At the r²SCAN+rVV10 + harmonic transition-state theory on rescaled rev-vdW-DF2 geometries and vibrations level, N in-diffusion at Si/Ti-terminated TiSi(210) (axes b < c < a, 1.0 N atoms/nm², from its most stable site on the surface to that up to 2.15 Å deep) (remark: not checked against measurements; a lower route may have been missed) shows a log₁₀ rate constant (s⁻¹) at 200 °C of -1.6, a log₁₀ rate constant (s⁻¹) at 300 °C of 1.0 and a log₁₀ rate constant (s⁻¹) at 400 °C of 2.8.
According to r²SCAN+rVV10 + harmonic transition-state theory on rescaled rev-vdW-DF2 geometries and vibrations, inward diffusion of S at the stepped Ru(10-15) surface (1.0 S atoms/nm², from its most stable site on the surface to that up to 2.15 Å deep) (remark: not checked against measurements; the saddle leads to a state with a displaced host atom) has a log₁₀ rate constant (s⁻¹) at 200 °C of -40.4, a log₁₀ rate constant (s⁻¹) at 300 °C of -31.2 and a log₁₀ rate constant (s⁻¹) at 400 °C of -24.8.
According to rev-vdW-DF2 + harmonic transition-state theory, near-surface S diffusion into the Si-terminated CoSi2(111) slab (2.0 S atoms/nm², from its most stable site on the surface to that up to 2.58 Å deep) (remark: not checked against measurements; the thin clean slab is slightly more stable with its upper planes slid; a lower route may have been missed; the saddle leads to a state with a displaced host atom) has a log₁₀ rate constant (s⁻¹) at 200 °C of -34.3, a log₁₀ rate constant (s⁻¹) at 300 °C of -26.2 and a log₁₀ rate constant (s⁻¹) at 400 °C of -20.5.
According to transition-state theory on r²SCAN+rVV10, the reaction Ta-N + NH3 → Ta-NH2 + H-N of one molecule with one Ta-N bond in amorphous-phase Ta3N5 (at one 2.06 Å bond picked as typical, with the attacked Ta bonded to 5 N, and the leaving N to 4 Ta at angles of 100°, 112° and 134° to the bond) (remark: not checked against measurements; a learned potential made the glass; other bonds change too; may be several orders of magnitude too high; the search is unsure in glasses with a metal; includes the molecule's move from another atom, where it may react more easily; the attacked bond doesn't fully break; no tunnelling or back reaction) has a lg k at 25 °C (rate constant k in s⁻¹, reactant molecule already beside the bond) of -11.3.
At the RPBE + harmonic transition-state theory on rescaled rev-vdW-DF2 geometries and vibrations level, outward diffusion of B at the Mo(100) surface (1.3 B atoms/nm², from its most stable site up to 2.15 Å deep to that on the surface) (remark: not checked against measurements; a host atom moved far off its site; metastable, as a structure with a displaced host atom lies lower; the saddle leads to a state with a displaced host atom) shows a log₁₀ rate constant (s⁻¹) at 200 °C of 7.7, a log₁₀ rate constant (s⁻¹) at 300 °C of 8.6 and a log₁₀ rate constant (s⁻¹) at 400 °C of 9.3.
According to r²SCAN+rVV10 + harmonic transition-state theory on rescaled rev-vdW-DF2 geometries and vibrations, outward diffusion of B at the Ni-terminated δ-Ni2Si(100) surface (axes b < a < c, 1.9 B atoms/nm², from its most stable site up to 2.15 Å deep to that on the surface) (remark: not checked against measurements) has a log₁₀ rate constant (s⁻¹) at 200 °C of -1.9, a log₁₀ rate constant (s⁻¹) at 300 °C of 0.6 and a log₁₀ rate constant (s⁻¹) at 400 °C of 2.4.
According to rev-vdW-DF2 + harmonic transition-state theory, outward O transport at the C49-TiSi2(021) surface terminated by Si (axes a < c < b, 1.2 O atoms/nm², from its most stable site up to 2.37 Å deep to that on the surface) (remark: not checked against measurements; the real surface would probably be partly covered by its own adatoms; metastable, as a structure with a displaced host atom lies lower; the saddle leads to a state with a displaced host atom) has a log₁₀ rate constant (s⁻¹) at 200 °C of 8.0, a log₁₀ rate constant (s⁻¹) at 300 °C of 8.8 and a log₁₀ rate constant (s⁻¹) at 400 °C of 9.4.
According to transition-state theory on r²SCAN+rVV10, the reaction Si-O + HBr → Si-Br + H-O of one molecule with one Si-O bond in amorphous-phase Si4O5N2 (at one 1.66 Å bond picked as typical, with the attacked Si bonded to 3 O and 1 N, and the leaving O to 2 Si at an angle of 93° to the bond) (remark: not checked against measurements; a learned potential made the glass; may be several orders of magnitude too high; the attacked bond doesn't fully break; no tunnelling or back reaction) has a lg k at 25 °C (rate constant k in s⁻¹, reactant molecule already beside the bond) of 0.8 and a log10 of the rate in s⁻¹, normalized per bond, at the equilibrium gas loading for 1 bar and 25 °C of -31.2.
According to BEEF-vdW + harmonic transition-state theory on rescaled rev-vdW-DF2 geometries and vibrations, inward diffusion of F at the Al-terminated γ-TiAl(110) surface (indices of the four-atom cell, the most weakly bound atom of an adsorbed layer of 4.4 F atoms/nm² (3 per cell), with the others left on the surface, from its most stable site on the surface to that up to 2.15 Å deep) (remark: not checked against measurements; the saddle leads to a state with another adatom moved) has a log₁₀ rate constant (s⁻¹) at 200 °C of -15.2, a log₁₀ rate constant (s⁻¹) at 300 °C of -10.3 and a log₁₀ rate constant (s⁻¹) at 400 °C of -6.9.
According to BEEF-vdW + harmonic transition-state theory on rescaled rev-vdW-DF2 geometries and vibrations, outward diffusion of C at the Sc-terminated ScSi(010) surface (axes c < a < b, 1.7 C atoms/nm², from its most stable site up to 2.15 Å deep to that on the surface) (remark: not checked against measurements; a host atom moved far off its site; run without spin, though it may be magnetic) has a log₁₀ rate constant (s⁻¹) at 200 °C of -1.3, a log₁₀ rate constant (s⁻¹) at 300 °C of 1.1 and a log₁₀ rate constant (s⁻¹) at 400 °C of 2.8.
At the transition-state theory on r²SCAN+rVV10 level, the reaction Si-CH3 + H2S → Si-SH + CH4 of one molecule with one Si-CH3 bond in amorphous organosilicate dielectric (SiCOH) averaging 0.33 methyl groups per silicon atom (simulated as Si30C10O55H30) (at one 1.84 Å bond picked as typical, with the attacked Si bonded to 3 O and 1 C, and the leaving C to 3 H and 1 Si at angles of 110°, 111° and 111° to the bond) (remark: not checked against measurements; the glass is a bond-switching model; may be several orders of magnitude too high; the saddle has a second imaginary mode; no tunnelling or back reaction) shows a lg k at 25 °C (rate constant k in s⁻¹, reactant molecule already beside the bond) of -35.6 and a log10 of the rate in s⁻¹, normalized per bond, at the equilibrium gas loading for 1 bar and 25 °C of -36.5.
At the transition-state theory on r²SCAN+rVV10 level, the reaction Zn-O + H2 → Zn-H + H-O of one molecule with one Zn-O bond in amorphous-phase Zn2SiO4 (at one 1.94 Å bond picked as typical, with the attacked Zn bonded to 4 O, and the leaving O to 1 Si and 2 Zn at angles of 101° and 134° to the bond) (remark: not checked against measurements; a learned potential made the glass; other bonds change too; the search is unsure in glasses with a metal; reducing the cations instead may be far more favourable; no tunnelling or back reaction) shows a lg k at 400 °C (rate constant k in s⁻¹, reactant molecule already beside the bond) of 2.7, a log10 of the rate in s⁻¹, normalized per bond, at the equilibrium gas loading for 1 bar and 400 °C of -7.0, a lg k at 900 °C (rate constant k in s⁻¹, reactant molecule already beside the bond) of 6.7 and a log10 of the rate in s⁻¹, normalized per bond, at the equilibrium gas loading for 1 bar and 900 °C of -1.2.
According to r²SCAN+rVV10 + harmonic transition-state theory on rescaled rev-vdW-DF2 geometries and vibrations, near-surface N diffusion into the Al-terminated Al3Ti(110) slab (the most weakly bound atom of an adsorbed layer of 5.7 N atoms/nm² (4 per cell), with the others left on the surface, from its most stable site up to 2.15 Å deep to that 2.15 to 5 Å deep) (remark: not checked against measurements; a lower route may have been missed) has a log₁₀ rate constant (s⁻¹) at 200 °C of -0.3, a log₁₀ rate constant (s⁻¹) at 300 °C of 2.0 and a log₁₀ rate constant (s⁻¹) at 400 °C of 3.7.
At the transition-state theory on r²SCAN+rVV10 level, the reaction Si-O + H2 → Si-H + H-O of one molecule with one Si-O bond in amorphous-phase La2Si2O7 (at one 1.64 Å bond picked for a low product, with the attacked Si bonded to 4 O, and the leaving O to 1 Si and 2 La at angles of 96° and 108° to the bond) (remark: not checked against measurements; a learned potential made the glass; other bonds change too; may be several orders of magnitude too high; the search is unsure in glasses with a metal; the highest of 3 saddles; includes the molecule's move from another atom, where it may react more easily; a higher saddle may lie on the way; no tunnelling or back reaction) shows a lg k at 25 °C (rate constant k in s⁻¹, reactant molecule already beside the bond) of -7.1.
At the r²SCAN+rVV10 + harmonic transition-state theory on rescaled rev-vdW-DF2 geometries and vibrations level, H diffusion into the stepped Rh(211) surface (the most weakly bound atom of an adsorbed layer of 9.9 H atoms/nm² (7 per cell), with the others left on the surface, from its most stable site on the surface to that up to 2.15 Å deep, no tunneling) (remark: not checked against measurements; the slab may have a lower magnetic state; the saddle leads to a state with another adatom moved) shows a log₁₀ rate constant (s⁻¹) at 200 °C of 4.2, a log₁₀ rate constant (s⁻¹) at 300 °C of 5.7 and a log₁₀ rate constant (s⁻¹) at 400 °C of 6.8.
At the BEEF-vdW + harmonic transition-state theory on rescaled rev-vdW-DF2 geometries and vibrations level, H in-diffusion at Al/Ru-terminated RuAl(110) (the most weakly bound atom of an adsorbed layer of 10.5 H atoms/nm² (8 per cell), with the others left on the surface, from its most stable site on the surface to that up to 2.15 Å deep, no tunneling) (remark: not checked against measurements) shows a log₁₀ rate constant (s⁻¹) at 200 °C of 1.8, a log₁₀ rate constant (s⁻¹) at 300 °C of 3.8 and a log₁₀ rate constant (s⁻¹) at 400 °C of 5.2.